r²SCAN+rVV10 run on GaFe3, slab cut parallel to the (111) plane, approximately 8 Å thick, with Pt on the outermost Fe sites finished: density of electronic states g(E) within roughly 0.2 eV on either side of the Fermi level = 0.487 states/eV per atom, spin polarization near the Fermi level = -34.62 %, maximum local spin moment = 2.888 Bohr magnetons
LDA run on Ga6P5N in Cm, Sn substituting for Ga (Sn_Ga) (site 2 of 4), 1/18 substitution finished: calculated energy of the lowest unoccupied state relative to the highest occupied state = 0.000 eV